We ran PET-OMat-S+D3(BJ) (machine-learned potential) on Cs2RbTlCl4 (space group No. 139) and found that its second-order elastic constant C44 is 3.81 GPa, its highest Γ-point phonon frequency of the simulation cell is 137.5 1/cm, its VRH Poisson's ratio is 0.310, its longitudinal wave velocity of the polycrystalline aggregate is 2.602 km s⁻¹, its S-wave velocity of the polycrystalline material is 1.366 km s⁻¹ and its Debye temperature ΘD from the average sound velocity is 134.7 K. When AtCl3 (space group No. 36) is calculated with HSE06+D3 (remark: doubtful: it relaxed to a cell whose proportions differ from the given one's by over 8%), the calculated direct gap Eg,dir is 2.526 eV.